DFT results

compound  symmetry  method  compression modulus [GPa]
B2Al3N5  Imm2  r²SCAN  259
Ba2SrAg6  P6/mmm  PET-OMat-S (machine-learned potential)  33
ZrIrSi  Pnma  PBEsol  218
Li2Ba2ZrS5  C2/m  PET-OMat-S (machine-learned potential)  41
Y6Pb3GeSi4  P1  PET-OMAD-S (machine-learned potential)  70
Pd5Ni4  Immm  EAM (force field)  160
Mn2Pd3Au6  C2/m  PET-OMat-S (machine-learned potential)  132
Mn3Co  Fm-3m  MEAM (force field)  156
TaNb6C2N5  P-6m2  HSE06  334
CsBr2  C2/m  HSE06  8
TiNi4  I4/m  MACE-MPA-0 (machine-learned potential)  170
KRuO3  R-3m  PET-OMat-S (machine-learned potential)  61
ordered HfS1.4Se0.6  Cm  rVV10  38
Ag2HgSnS2Se2  C2  PET-MAD-S 1.6 (machine-learned potential)  46
Hf3P  I-4  PET-OMat-S (machine-learned potential)  136
NaGaSe2  I-42d  r²SCAN  32